Simulation summary

dimer-reconstructed Si(100)-(2×1) surface, each dimer atom capped by one H, after uptake of 1.7 HCl nm⁻², 1.18 nm² cell by r²SCAN+rVV10 (remark: a rebuilt layer, which a real surface needn't reach; from a provisional projection) → H-Si ICOHP (avg.), added H attached to 1 Si -6.02 eV, ⟨ICOBI⟩(H–Si), added H, CN_Si = 1 0.94